{"formula": "ZrPd₂Ag", "sg": "P4/mmm, tetragonal", "case": "neutral antisite zirconium on the palladium sublattice, 32 atoms/cell", "xc": "r²SCAN", "average displacement of first-nearest-neighbor atoms away from the defect site [Å]": 0.065, "maximum host-atom displacement Δr_max [Å]": 0.093}
{"formula": "HfPt3S8", "sg": "C2/m", "xc": "TASK", "calculated lowest direct band-gap energy E_dir [eV]": 1.207}
{"formula": "antifluorite Mg₂C", "case": "yttrium at the magnesium position, on 1 of 32 sublattice sites", "xc": "EV93", "remark": "doubtful: the moment doesn't fit the electron count, so bands are partly filled on this k-mesh", "net magnetic moment of the simulation cell (spin only) [μB]": 0.772, "highest spin moment of any atom [μB]": 0.049}
{"formula": "NaPb₂O₆I", "sg": "P2₁/c, monoclinic", "case": "nitrogen at the oxygen position (site 3 of 3), on 1 of 24 sublattice sites", "xc": "r²SCAN", "ΔE_sub [eV]": 4.73}
{"formula": "MnAu₃", "sg": "P6₃/mmc, hexagonal", "case": "(0001) face, 11.7 Å slab", "xc": "HSE", "remark": "not the ground state; doubtful: it includes the strain energy of another functional's geometry", "surface energy [J/m2]": 0.83}
{"formula": "D022 TaAl₃", "case": "lead at the aluminum position (site 1 of 2), on 1 of 27 sublattice sites", "xc": "HSE", "ΔE_sub [eV]": 2.76}
{"formula": "InGaAl₂P₄", "sg": "P222₁, orthorhombic", "case": "zinc at the gallium position, on 1 of 4 sublattice sites", "xc": "HSE", "remark": "doubtful", "net magnetic moment of the simulation cell (spin only) [μB]": 1}
{"formula": "L12 TaRh₃", "case": "(111) face, 11.1 Å slab", "xc": "r²SCAN", "WF [eV]": 4.96}
{"formula": "Nb₂Ta₂VAl", "sg": "C2/m, monoclinic", "xc": "HSE", "N(E) within ~0.4 eV of E_F [states/eV per atom]": 0.736}
{"formula": "CaRuO₃", "case": "film, in (001) orientation,, t ≈ 8 Å, outermost O atoms replaced with S", "xc": "HSE03", "highest spin moment of any atom [μB]": 1.019}
{"formula": "Ti₂NbCo₂Al₃", "sg": "Pmm2, orthorhombic", "case": "neutral nitrogen interstitial, 32 atoms/cell", "xc": "GGA-PBEsol", "N(E) within ~0.4 eV of E_F [states/eV per atom]": 0.872, "spin polarisation near the Fermi level [%]": 5.93, "net magnetic moment of the simulation cell (spin only) [μB]": 4.588, "highest spin moment of any atom [μB]": 0.638}
{"formula": "NaO", "sg": "Immm", "xc": "HSE", "calculated lowest direct band-gap energy E_dir [eV]": 4.205}
{"formula": "ordered In₀.₅Ga₀.₅", "sg": "Cmmm, orthorhombic", "xc": "HSE", "cell volume per atom [A^3/atom]": 22.6}
{"formula": "TiPdTe₄", "sg": "P3̄m1, trigonal", "case": "nickel at the palladium position, on 1 of 4 sublattice sites", "xc": "r2SCAN+rVV10", "lattice parameter along the a axis [Å]": 3.907, "length of lattice vector c [Å]": 11.89, "average bond length at the dopant site (6 nearest neighbors) [Å]": 2.564, "lattice volume change on a per-atom basis [%]": -1.206}
{"formula": "La₅PtZn₄", "sg": "P4/mmm, tetragonal", "case": "(110) face, 7.8 Å slab", "xc": "GGA-PBEsol", "N(E) within ~0.2 eV of E_F [states/eV per atom]": 0.923}
{"formula": "TiNiSi", "sg": "P6̄2m, hexagonal", "case": "(101̄0) face, 5.2 Å slab", "xc": "r²SCAN", "calculated energy band gap [eV]": 0.00}
{"formula": "Ti2WNi", "sg": "P4/mmm", "case": "(110) surface, 4.4 Å film", "xc": "r²SCAN", "WF [eV]": 4.33}
{"formula": "BaZn₂Al", "sg": "R3̄m, rhombohedral", "case": "(112̄0) face, 4.4 Å slab", "xc": "GGA-PBEsol", "surface energy [J/m2]": 0.77}
{"formula": "La₃Si₂N₃O₄", "sg": "I4̄m2, tetragonal", "case": "neutral copper interstitial, 60-atom supercell, elemental reference states", "xc": "GGA-PBEsol", "formation energy [eV]": 5.14}
{"formula": "TiVO₄", "sg": "Pmma, orthorhombic", "case": "(100) face, 7.6 Å slab", "xc": "HSE", "spin polarisation near the Fermi level [%]": 100}
{"formula": "KAgCO3", "sg": "Ibca", "case": "Ga substituting for C, 1 in 4", "xc": "HSE", "remark": "doubtful: the run may have ended in a false, metastable or unconverged electronic or spin state", "calculated widest band gap in the vicinity of the Fermi level [eV]": 3.443, "calculated electronic gap between occupied and empty levels [eV]": 0.000}
{"formula": "TaPd", "sg": "P4/mmm", "case": "(110) surface, 11.8 Å film", "xc": "DFT-LDA", "N(E) within ~0.2 eV of E_F [states/eV per atom]": 0.905}
{"formula": "La₁₂Sc₆CoPt₁₁", "sg": "Amm2, orthorhombic", "xc": "HSE", "N(E) within ~0.4 eV of E_F [states/eV per atom]": 0.805}
{"formula": "CsCrVCl6", "sg": "P312", "case": "(11-20) surface, 6.2 Å film", "xc": "HSE", "surface energy [J/m2]": 0.17}
{"formula": "Ag₄AlInGa₂S₈", "sg": "C2/m, monoclinic", "xc": "GGA-PBEsol", "enthalpy of formation [eV atom⁻¹]": -0.47}
{"formula": "InAlAsSb", "sg": "P3m1, trigonal", "case": "tin at the indium position (next to 1 As and 3 Sb), on 1 of 8 sublattice sites", "xc": "DFT-LDA", "remark": "doubtful: it includes the strain energy of another functional's geometry", "ΔE_sub [eV]": 0.65}
{"formula": "Cr3Au5", "sg": "Cmmm", "xc": "MS0", "remark": "not the ground state; doubtful: it includes the strain energy of another functional's geometry", "enthalpy of formation [eV atom⁻¹]": 0.03}
{"formula": "MnFe₂ZnN", "sg": "P4/mmm, tetragonal", "xc": "GGA-PBEsol", "elastic constant C13 [GPa]": 133.6, "elastic constant C33 [GPa]": 479.5, "elastic constant C44 [GPa]": 108.1, "highest spin moment of any atom [μB]": 1.315, "polycrystalline Poisson's ratio ν (Hill average)": 0.279, "longitudinal sound velocity v_l (polycrystalline) [km s⁻¹]": 6.953}
{"formula": "HfAu5Zn4", "sg": "P4/mmm", "case": "(110) surface, 6.6 Å film", "xc": "r²SCAN", "remark": "doubtful", "N(E) within ~0.2 eV of E_F [states/eV per atom]": 0.459}
{"formula": "Zr₃V₃C", "sg": "Fd3̄m, cubic", "xc": "r²SCAN", "lattice parameter along the a axis [Å]": 12.22}
{"formula": "PtPS", "sg": "P2₁3, cubic", "xc": "GGA-PBEsol", "calculated energy band gap [eV]": 0.00}
{"formula": "Rb₁₉BaCu₄Sb₈", "sg": "Cm, monoclinic", "xc": "MS0", "remark": "doubtful: the moment doesn't fit the electron count, so bands are partly filled on this k-mesh", "highest spin moment of any atom [μB]": 0.044}